First-principles data

Within r2SCAN+D3(BJ)-ATM, Ti2TaNb3 (P-1) is found to have a cell volume per atom of 18 A^3/atom.
Within HSE, tetragonal WRh₂Al (P4/mmm, tetragonal) is found to have an electronic DOS in a window of about ±0.4 eV centered on the Fermi energy of 0.210 states/eV per atom, a shear modulus (VRH average) of 161.0 GPa, a Young's modulus E in the Hill approximation of 403.9 GPa, a C11 of 536.0 GPa, a C12 of 123.8 GPa and a C13 of 178.9 GPa.
A Sr substitutional on Ca (site 3 of 3) in rhombohedral Ca₃Gd₄O₉ (R3, rhombohedral) (1 in 6) was studied in HSE (remark: doubtful: it includes the strain energy of another functional's geometry), where its energy of substitution equals 0.2 eV.
L12 TiRh₃ was studied in PBEsol+DMFT, where its largest local d moment surviving at long times in the paramagnet equals 0.069 μB and its largest instantaneous d-electron local moment equals 1.554 μB.